We ran r2SCAN+U+rVV10 on Cs2VBr5 (I4mm) and found that its field gradient Vzz (Cs) is 3.32 ×10²¹ V/m², its field gradient's asymmetry (Cs) is 0.32, its quadrupole coupling size (Cs) is 0.276 MHz, its highest NQR line (Cs) is 0.058 MHz, its field gradient Vzz (V) is 8.43 ×10²¹ V/m² and its field gradient's asymmetry (V) is 0.89.
We ran r2SCAN+U+rVV10 on Mn3TeO8 (C2/m, #12) and found that its largest spin moment within a sphere is 3.32 μB.
We ran r2SCAN on HfTi3Bi2As2 (P3m1) and found that its mean Bader charge (Hf) is 1.56 e, its mean Bader charge (Ti) is 1.35 e, its mean Bader charge (Bi) is -1.07 e and its mean Bader charge (As) is -1.73 e.
We ran r2SCAN on Na2Ca2IrO6 (C2/m, #12) and found that its sizes of spin moments (with spin-orbit coupling, Ir) is 1.14 μB and its sizes of spin moments (with spin-orbit coupling, O) is 0.17 μB.
When HfZrNi (Fddd, #70) is calculated with r2SCAN, the resistivity times mean free path along worst axis is 19.1 ×10⁻¹⁶ Ω m².
When CuAu4Al2 (R-3m, #166) is calculated with r2SCAN, the reflectance (450 nm) is 61 %, the reflectance (550 nm) is 66 %, the reflectance (633 nm) is 81 % and the reflectance (650 nm) is 82 %.
When Li2ScPuO6 (R3, #146) is calculated with r2SCAN, the mean electron effective mass is 12.00 m_e.
We ran r2SCAN on Nb3PN (Cmcm) and found that its nearest neighbours (Nb–N) is 2.13 Å and its nearest neighbours (Nb–P) is 2.49 Å.
We ran HSE06 on Sr3CrTi2O9 (C2/m, #12) and found that its sizes of the largest moments within atomic spheres (Cr) is 1.66 μB.
When ThTe3 (Cmcm, #63) is calculated with r2SCAN+rVV10, the computed least direct gap with spin-orbit coupling is 0.70 eV.
We ran r2SCAN on Y6Cu5Au (Cmmm, #65) and found that its reflectance (450 nm) is 33 %, its reflectance (550 nm) is 37 %, its reflectance (633 nm) is 51 % and its reflectance (650 nm) is 56 %.
We ran r2SCAN+rVV10 on beta-Al2Te3 (P21/c, #14) and found that its energy above hull is 0.0 meV/atom, its cohesive energy is 3.53 eV/atom, its density is 4.36 g/cm³ and its formation energy with spin-orbit coupling is -0.516 eV/atom. In experiments on Al2Te3 (hexagonal), the density is 4.5 g/cm³ (298 K). In experiments on Al2Te3 (phase not stated), the cohesive energy is 3.36 eV per atom (heats of formation) and the formation enthalpy is -78 kcal/mol (298 K, combustion microbomb calorimetry).
When Tl2SrPaBr8 (P2/m, #10) is calculated with r2SCAN+rVV10, the magnetisation is 0.025 T.
When EuGeF6 (Fm-3m, #225) is calculated with r2SCAN, the net magnetic moment is 0.88 μB/atom.
When CaBePH (P3m1, #156) is calculated with r2SCAN+SOC, the valence spin splitting is 0.00 meV, the valence spin splitting coefficient α is 0.06 eV Å and the conduction spin splitting is 0.00 meV.
When Cu2As (P4/nmm) is calculated with r2SCAN, the absorption of a small sphere in water (400 to 700 nm) is 16 μm²/μm³ and the absorption of a small sphere in water (700 to 1350 nm) is 6.3 μm²/μm³.